{"formula": "zinc-blende ZnSe", "sg": "F-43m", "case": "+1% uniaxial strain along [111]", "measured": "unstrained ZnSe (cubic, F-43m): a = 5.671 Å, density 5.266 g/cm³ (300 K)", "xc": "DFT (PBEsol)", "lattice constant a [Å]": 5.648, "crystal density [g/cm³]": 5.323, "mean NN distance [Å]": 2.444, "shortest Se nearest-neighbour distance [Å]": 2.444, "longest center-to-vertex distance in the Se coordination polyhedron [Å]": 2.452, "average transverse strain [%]": -0.244}